Relaxed structures from a DFT study of the reaction N-InMe2* + N2H4 → N-InMe(NHNH2)* + CH4 (co-reactant's ligand exchange; following N-H* + InMe3 → N-InMe2* + CH4; the grafted In is bonded to one N and two NH2 of the surface) on β-Si3N4(0001) with 6.0 NH2 and 6.0 NH per nm²

They can include metastable forms, forms that only their symmetry keeps from distorting, and reference structures, such as a clean host or a free molecule. Many lattices were held, and may come from another functional. Learned potentials proposed many of the starting structures, and made any amorphous part.

A slab (1 C, 50 H, 1 In, 71 N and 45 Si atoms), relaxed in r2SCAN+rVV10 with the first 60 atoms held:
168
Lattice="13.1581 0 0 -6.5791 11.3953 0 0 0 25" pbc="T T F"
H 10.907 0.976 6
H 6.859 1.361 6
H 1.971 1.461 6
H 4.328 4.775 6
H 0.28 5.159 6
H 8.55 5.26 6
H -2.251 8.573 6
H 6.859 8.958 6
H 1.971 9.058 6
H 4.546 1.866 6.36
H -0.657 2.727 6.36
H 9.268 3.005 6.359
H -2.033 5.664 6.36
H 5.922 6.525 6.36
H 2.69 6.803 6.359
H 4.546 9.463 6.36
H -0.657 10.323 6.36
H -3.89 10.602 6.359
N 8.772 0 7.197
Si 10.487 0.212 7.197
Si 7.731 1.378 7.197
Si 1.52 2.207 7.197
N -0.203 2.392 7.197
N 4.609 2.426 7.197
N 8.752 2.779 7.197
N 2.193 3.798 7.197
Si 3.908 4.011 7.197
Si 1.152 5.177 7.197
Si 8.099 6.006 7.197
N -1.97 6.225 7.197
N 6.376 6.19 7.197
N 2.173 6.577 7.197
N -4.386 7.597 7.197
Si -2.672 7.809 7.197
Si 7.731 8.975 7.197
Si 1.52 9.804 7.197
N -0.203 9.989 7.197
N 4.609 10.023 7.197
N -4.406 10.375 7.197
N 4.386 0 8.649
N 10.985 1.02 8.649
N 1.97 1.372 8.649
N 6.782 1.406 8.649
Si 5.059 1.591 8.649
Si -1.152 2.42 8.649
Si 9.251 3.586 8.649
N -2.193 3.798 8.649
N 4.406 4.818 8.649
N 0.203 5.205 8.649
N 8.549 5.171 8.649
Si -1.52 5.39 8.649
Si 5.427 6.218 8.649
Si 2.672 7.384 8.649
N 4.386 7.597 8.649
N -2.173 8.617 8.649
N 1.97 8.969 8.649
N 6.782 9.003 8.649
Si 5.059 9.188 8.649
Si -1.152 10.017 8.649
Si -3.908 11.183 8.649
N 8.772 -0.001 10.126
Si 10.493 0.197 10.098
Si 7.739 1.386 10.095
Si 1.506 2.206 10.107
N -0.22 2.398 10.089
N 4.617 2.41 10.098
N 8.754 2.792 10.094
N 2.193 3.797 10.126
Si 3.913 3.997 10.102
Si 1.159 5.186 10.1
Si 8.084 6.008 10.101
N -1.959 6.22 10.097
N 6.36 6.185 10.097
N 2.188 6.581 10.089
N -4.383 7.596 10.13
Si -2.662 7.807 10.107
Si 7.74 8.985 10.1
Si 1.506 9.802 10.095
N -0.219 9.987 10.1
N 4.624 10.01 10.094
N -4.396 10.387 10.1
N 10.987 1.009 11.545
Si -1.183 2.425 11.534
Si 2.678 7.391 11.546
N 1.998 8.972 11.524
N 1.945 1.379 11.566
N 6.794 1.412 11.554
Si 5.072 1.576 11.552
Si 9.235 3.604 11.555
N 10.948 3.815 11.638
N 4.421 4.78 11.564
N 0.214 5.219 11.553
N 8.52 5.174 11.559
Si -1.502 5.396 11.559
Si 5.418 6.193 11.562
N 4.396 7.586 11.648
N -2.171 8.611 11.569
N 6.799 9.006 11.553
Si 5.08 9.177 11.553
Si -1.129 10.006 11.595
Si -3.909 11.203 11.559
N -2.188 11.391 11.651
N -0.202 2.451 12.911
N 8.751 2.716 12.941
N 2.179 6.508 12.922
N -0.122 10.006 12.948
N 4.592 10.049 12.938
N -4.393 10.307 12.933
Si 10.503 0.224 13.011
Si 7.752 1.328 12.984
Si 1.475 2.211 13.034
N 4.567 2.426 12.957
Si 3.89 4.004 13.023
Si 1.152 5.146 13.013
Si 8.107 6.004 13.019
N 6.413 6.203 12.954
N -2 6.265 12.957
Si -2.702 7.821 13.006
Si 7.719 8.963 13.019
Si 1.548 9.786 12.984
N 2.194 3.777 13.154
N 8.758 7.594 13.157
N 2.22 11.379 13.167
H 9.529 2.647 13.601
H -0.537 3.123 13.601
H -2.445 5.625 13.619
H 2.933 6.467 13.609
H 6.075 6.888 13.631
H 4.123 9.42 13.597
H 4.214 1.772 13.656
H -3.908 10.587 13.78
N 10.918 1.132 14.424
H 6.079 2.072 14.443
N 4.321 4.896 14.436
N 0.168 5.055 14.423
N 8.699 5.184 14.423
N 6.739 8.903 14.438
N 2.186 8.95 14.361
H 1.122 0.54 14.516
N 6.77 1.322 14.463
N 1.67 1.396 14.525
H 1.868 8.002 14.508
N -2.203 8.587 14.536
H 6.032 9.619 14.541
H 11.887 1.39 14.559
H 8.412 4.223 14.551
H 5.294 5.122 14.586
H -0.516 5.768 14.616
H 2.624 1.13 14.814
In -0.812 10.501 14.878
H -1.672 7.911 15.079
H -2.999 8.881 15.109
H 2.155 9.476 15.224
H 10.515 0.766 15.278
H 7.384 1.469 15.261
H 3.86 4.6 15.286
H 0.603 4.679 15.254
H 8.617 5.716 15.28
H 7.258 8.762 15.296
N 4.042 0.208 15.519
H 4.374 0.94 16.153
N -3.451 10.739 16.251
H -4.314 11.256 16.419
C 0.194 9.933 16.74
H 0.466 8.874 16.761
H 1.107 10.516 16.904
H -3.072 10.506 17.168
H -0.47 10.129 17.588

A slab (1 C, 50 H, 1 In, 71 N and 45 Si atoms), relaxed in r2SCAN+rVV10 with the first 60 atoms held:
168
Lattice="13.1581 0 0 -6.5791 11.3953 0 0 0 25" pbc="T T F"
H 10.907 0.976 6
H 6.859 1.361 6
H 1.971 1.461 6
H 4.328 4.775 6
H 0.28 5.159 6
H 8.55 5.26 6
H -2.251 8.573 6
H 6.859 8.958 6
H 1.971 9.058 6
H 4.546 1.866 6.36
H -0.657 2.727 6.36
H 9.268 3.005 6.359
H -2.033 5.664 6.36
H 5.922 6.525 6.36
H 2.69 6.803 6.359
H 4.546 9.463 6.36
H -0.657 10.323 6.36
H -3.89 10.602 6.359
N 8.772 0 7.197
Si 10.487 0.212 7.197
Si 7.731 1.378 7.197
Si 1.52 2.207 7.197
N -0.203 2.392 7.197
N 4.609 2.426 7.197
N 8.752 2.779 7.197
N 2.193 3.798 7.197
Si 3.908 4.011 7.197
Si 1.152 5.177 7.197
Si 8.099 6.006 7.197
N -1.97 6.225 7.197
N 6.376 6.19 7.197
N 2.173 6.577 7.197
N -4.386 7.597 7.197
Si -2.672 7.809 7.197
Si 7.731 8.975 7.197
Si 1.52 9.804 7.197
N -0.203 9.989 7.197
N 4.609 10.023 7.197
N -4.406 10.375 7.197
N 4.386 0 8.649
N 10.985 1.02 8.649
N 1.97 1.372 8.649
N 6.782 1.406 8.649
Si 5.059 1.591 8.649
Si -1.152 2.42 8.649
Si 9.251 3.586 8.649
N -2.193 3.798 8.649
N 4.406 4.818 8.649
N 0.203 5.205 8.649
N 8.549 5.171 8.649
Si -1.52 5.39 8.649
Si 5.427 6.218 8.649
Si 2.672 7.384 8.649
N 4.386 7.597 8.649
N -2.173 8.617 8.649
N 1.97 8.969 8.649
N 6.782 9.003 8.649
Si 5.059 9.188 8.649
Si -1.152 10.017 8.649
Si -3.908 11.183 8.649
Si 10.491 0.196 10.098
Si 7.738 1.386 10.096
Si 1.505 2.208 10.098
N -0.218 2.395 10.089
N 4.615 2.408 10.098
N 8.753 2.792 10.092
N 2.194 3.797 10.131
Si 3.915 3.996 10.102
Si 1.162 5.189 10.099
Si 8.085 6.007 10.101
N -1.959 6.218 10.094
N 6.361 6.188 10.095
N 2.186 6.585 10.09
N -4.382 7.597 10.134
Si -2.66 7.806 10.107
Si 7.739 8.985 10.101
Si 1.5 9.802 10.1
N -0.225 9.991 10.111
N 4.622 10.01 10.093
N -4.396 10.386 10.097
N 2.191 11.394 10.123
N 10.989 1.003 11.546
Si -1.176 2.411 11.538
Si -1.501 5.38 11.546
Si 2.671 7.402 11.549
N 1.968 8.973 11.537
N 1.948 1.375 11.552
N 6.792 1.418 11.555
Si 5.071 1.579 11.557
Si 9.241 3.602 11.55
N 10.956 3.802 11.629
N 4.421 4.787 11.561
N 0.217 5.217 11.553
N 8.525 5.174 11.558
Si 5.416 6.201 11.556
N 4.391 7.592 11.643
N -2.17 8.605 11.574
N 6.798 9.011 11.554
Si 5.076 9.182 11.556
Si -1.129 10.004 11.618
Si -3.908 11.198 11.554
N -2.193 11.391 11.665
N -0.181 2.44 12.915
N 8.763 2.719 12.934
N -2.018 6.233 12.936
N 6.416 6.214 12.943
N 2.188 6.507 12.923
N 4.585 10.047 12.94
N -4.412 10.316 12.933
Si 10.488 0.217 13.008
Si 7.756 1.339 12.984
Si 1.503 2.214 13.001
N 4.564 2.433 12.956
Si 3.897 4.014 13.022
Si 1.15 5.155 13.013
Si 8.108 6.002 13.02
Si -2.695 7.795 13.001
Si 7.714 8.956 13.021
Si 1.523 9.787 13.011
N -0.159 10.003 13.007
N 2.206 11.381 13.147
N 2.194 3.787 13.175
N 8.764 7.595 13.18
H 4.087 1.8 13.601
H 9.539 2.645 13.596
H -0.516 3.113 13.605
H -2.457 5.597 13.605
H 2.95 6.455 13.6
H 6.077 6.9 13.619
H 4.095 9.424 13.594
H -3.773 10.451 13.709
N 10.903 1.13 14.418
N 1.982 1.368 14.412
N 4.335 4.915 14.427
N 0.152 5.076 14.419
N 8.687 5.172 14.421
N 6.727 8.887 14.43
N 2.218 8.971 14.363
N 6.795 1.353 14.463
H 6.095 2.094 14.464
H 8.409 4.206 14.532
H -0.555 5.786 14.545
H 1.954 8.001 14.477
N -2.176 8.543 14.521
H 1.584 0.454 14.577
H 11.882 1.347 14.553
H 5.312 5.141 14.559
H 6.008 9.585 14.558
H -1.314 8.106 14.844
In -0.912 10.653 14.915
H -2.874 8.378 15.241
H 2.075 9.479 15.236
H 10.492 0.762 15.268
H 7.404 1.461 15.271
H 1.993 1.913 15.263
H 3.902 4.607 15.288
H 0.637 4.873 15.283
H 8.601 5.687 15.287
H 7.179 8.629 15.296
H 4.058 1.323 15.805
C 4.234 0.314 16.168
H 0.569 8.794 16.241
H -3.309 11.213 16.299
N 0.346 9.769 16.416
H 4.729 0.378 17.142
N -0.077 9.806 17.802
H -1.082 9.954 17.873
H 0.351 10.622 18.23
